Calculated properties

YCrTeO6 (P-31c) by HSE06 => calculated band-gap energy 4.52 eV
La4Pt3Ga (Pmm2) by r²SCAN => calculated band-gap energy 0.00 eV
Li5Nb6O18 (P1) by HSE06 => calculated band-gap energy 2.31 eV
Ba2H3Br (P-3m1) by HSE06 => calculated band-gap energy 3.09 eV
Mg2MnRh9 (P4/mmm) by r²SCAN => calculated band-gap energy 0.00 eV
K3SnIrCl8 (Pmn2_1) by HSE06 => calculated band-gap energy 3.07 eV
FrReF8 (P4/nmm) by HSE06 => calculated band-gap energy 3.69 eV
Rb2VO3 (Cmcm) by r2SCAN+U => calculated band-gap energy 1.94 eV
RbZn4SbO7 (P63mc) by HSE06 => calculated band-gap energy 2.84 eV
Ag2GeO4 (Fddd) by HSE06 => calculated band-gap energy 1.56 eV
CoNi4Pt3 (P4/mmm) by r²SCAN => calculated band-gap energy 0.00 eV
Cs2TlSbCl6 (Fm-3m) by HSE06 => calculated band-gap energy 1.85 eV
Ba5TaN5 (Pbcm) by HSE06 => calculated band-gap energy 1.91 eV
C13H18BF4NO2 (P2_1) by HSE06 => calculated band-gap energy 5.37 eV
Zn4P6ON12 (I-43m) by HSE06 => calculated band-gap energy 4.64 eV
LiPbBrCl2 (Cmcm) by r2SCAN+rVV10 => calculated band-gap energy 3.78 eV
KBeScS3 (Cmcm) by HSE06 => calculated band-gap energy 3.09 eV
PbSnF6 (R-3) by HSE06 => calculated band-gap energy 5.95 eV
NH4HCO2 (Pc) by HSE06 => calculated band-gap energy 6.39 eV
C11H12N2OS (P-1) by r2SCAN+rVV10 => calculated band-gap energy 3.49 eV
K2PuAs2O6 (C2/m) by HSE06 => calculated band-gap energy 2.84 eV
Na3Dy2YTe6 (C2/m) by HSE06 (remark: 4f levels left out) => calculated band-gap energy 1.79 eV
Sc2Pt2GaAl3 (Cm) by r²SCAN => calculated band-gap energy 0.00 eV
CoPtSbO6 (P42nm) by HSE06 => calculated band-gap energy 2.22 eV
TlPbCo2Cl8 (R-3) by r2SCAN+U+rVV10 => calculated band-gap energy 0.00 eV
Y3Ag (P4/mmm) by r²SCAN => calculated band-gap energy 0.00 eV
Mo3Se2S4 (P3m1) by HSE06 => calculated band-gap energy 1.19 eV
AlBO3 (aluminium orthoborate) (Pnma) by HSE06 => calculated band-gap energy 7.61 eV
KAuS (Cmcm) by HSE06 => calculated band-gap energy 2.99 eV
SrYIrO6 (P-31c) by r²SCAN => calculated band-gap energy 0.00 eV
Ba2HTeO6 (P1) by HSE06 => calculated band-gap energy 2.42 eV
PbFeCl5 (C2/c) by HSE06 => calculated band-gap energy 1.93 eV